Computed values

The (001) surface of BaS3 (P-421m) (ending in 2 S over S, from the bulk band edges) was studied in DFT-HSE06, where its ionization potential (IP) equals 6.51 eV.
Within r2SCAN+U, La4Ti5Si4O22 (C2/m) is found to have a ΔE_hull of 0.0 meV/atom and a calculated density of 4.89 g cm⁻³.
V_As-mediated N_As diffusion in zinc blende AlAs (F-43m, cubic) (q=+1) was studied in DFT-r2SCAN, where its ΔEm for 3D migration equals 3.15 eV and its maximum E_saddle among steps that move the dopant equals 3.15 eV.
Within DFT-r2SCAN, the Mg_Si–B_Si complex in 4H-CSi (remark: B_Si–Mg_Si can rearrange into a lower defect) is found to have a trap level Et − Ev (1+/0) of -0.05 eV, a trap level Et − Ev (0/1−) of 0.37 eV, a trap level Et − Ev (1−/2−) of 0.77 eV and a trap level Et − Ev (2−/3−) of 1.75 eV.
Within DFT-HSE06, Rb_i in BrHORb2 (P21/m, monoclinic) is found to have a trap level Et − Ev (1+/0) of 4.87 eV and a trap depth Ec − Et (1+/0) of 0.18 eV.
Within DFT-r2SCAN, a neutral Ge vacancy in V2GeC (P63/mmc) (Ge-rich) is found to have an E_form of 1.01 eV.
Within DFT-HSE06, the H_i–K_Sn complex in romarchite (OSn) is found to have a total magnetization for charge state q = 0 of 0 μB.
N_O in B3Ca5FO9 (Cm, monoclinic) (4b site (0.43, 0.23, 0.24)) was studied in DD-RSH-CAM, where its trap level Et − Ev (2+/1+) equals 0.72 eV, its trap depth Ec − Et (2+/1+) equals 7.64 eV, its trap level Et − Ev (1+/0) equals 2.34 eV, its trap depth Ec − Et (1+/0) equals 6.02 eV, its trap level Et − Ev (0/1−) equals 4.63 eV and its trap depth Ec − Et (0/1−) equals 3.73 eV.
Within r2SCAN with HSE06 band edges, interstitial Ge in alpha-Ga4GeO8 (C2/m) (remark: further charges may be stable) is found to have a trap level Et − Ev (4+/2+) of 2.28 eV, a trap depth Ec − Et (4+/2+) of 1.97 eV, a trap level Et − Ev (2+/0) of 3.84 eV and a trap depth Ec − Et (2+/0) of 0.41 eV.
the O5SbV (11-1) surface (C2/c, monoclinic) (top layer half a layer of Sb, then O, from the bulk band edges) was studied in DFT-HSE06, where its ionization potential (IP) equals 8.13 eV.
Li_i in NaO3P (P-1, triclinic) (in the growth limit that most favours this defect) was studied in r2SCAN with HSE06 band edges (remark: further charges may be stable), where its formation energy ΔEf with the Fermi level at the center of the bandgap equals 0.66 eV.
Within DFT-HSE06, O_i in Bi2CaO4 (C2/c, monoclinic) is found to have a trap level Et − Ev (2+/0) of 1.38 eV, a trap depth Ec − Et (2+/0) of 2.29 eV, a trap level Et − Ev (0/1−) of 1.68 eV, a trap depth Ec − Et (0/1−) of 1.99 eV, a trap level Et − Ev (1−/2−) of 1.93 eV and a trap depth Ec − Et (1−/2−) of 1.74 eV.
Within DFT-r2SCAN, the v_Ca–O_F complex in alpha-CaF2 (remark: O_F–v_Ca(-3) may not be converged; O_F–v_Ca can rearrange into a lower defect) is found to have a complex binding energy for O_F^{1-} + v_Ca^{2-} → (O_F-v_Ca)^{3-} (isolated defects minus complex) of -1.74 eV.
V_La in CoLa3O6S3W (P63/m, hexagonal) was studied in r2SCAN with HSE06 band edges (remark: further charges may be stable), where its trap level Et − Ev (1+/2−) equals 0.36 eV, its trap depth Ec − Et (1+/2−) equals 1.61 eV, its trap level Et − Ev (2−/3−) equals 0.91 eV and its trap depth Ec − Et (2−/3−) equals 1.06 eV.
The (111) surface of rock-salt LaTe (Fm-3m) (ending in half a plane of Te over La) was studied in r2SCAN+rVV10, where its outward relaxation of surface Te atoms relative to the slab center equals -0.04 angstrom.
Within DFT-r2SCAN, a dilute La solute in V2AlC MAX phase (P63/mmc) (remark: it replaces Al; with a chemical potential of -0.67 eV for the replaced atom) is found to have an enthalpy of dissolution of the solute from its elemental form of 2.97 eV.
Within DFT-r2SCAN, the Ca2O3Sr (21-32) surface (P-3m1, trigonal) (top layer Ca2O3Sr, then Ca2O3Sr) is found to have an outward relaxation of surface Ca atoms relative to the slab center of -0.17 angstrom and an outward relaxation of surface Sr atoms relative to the slab center of 0.12 angstrom.
The Li_Be–B_Be complex in wurtzite BeO was studied in DFT-HSE06 (remark: shallow levels aren't counted), where its highest stable charge state equals 1 e.
Within r2SCAN+rVV10, Se4SnTi (C2/m, monoclinic) is found to have a density of states at the Fermi energy including spin-orbit interaction of 0.25 per eV per atom.
Within r2SCAN+rVV10, the AgLaS2SeSr (001) surface (Cmcm, orthorhombic) (top layer half a layer of SrAgSe, then S, from the bulk band edges) is found to have an ionization potential (IP) of 5.50 eV.
Within DFT-HSE06, the Ca2P2S6 (010) surface (P21/c, monoclinic) (top layer half a layer of S, then half a layer of S and CaP, from the bulk band edges) is found to have an ionization potential (IP) of 7.03 eV.
The (001) surface of orthorhombic LaScO3 (Pnma) (ending in 2 O over O, from the bulk band edges) was studied in DFT-HSE06, where its ionization potential (IP) equals 6.52 eV.
Within r2SCAN+rVV10 with HSE06 band edges, Au_Ba in Au2BaS4Sn (C2221, orthorhombic) (in the growth limit that most favours this defect) is found to have a formation energy at the VBM for charge state +1 of 1.99 eV, a formation energy at the VBM for charge state 0 of 1.93 eV, a formation energy at the VBM for charge state -1 of 2.16 eV, a formation energy at the VBM for charge state -2 of 3.53 eV and a formation energy at the VBM for charge state -3 of 5.26 eV.
Li_i in diamond-cubic Ge (Fd-3m, cubic) (in the growth limit that most favours this defect) was studied in r2SCAN with HSE06 band edges, where its formation energy ΔEf with the Fermi level at the center of the bandgap equals 0.68 eV.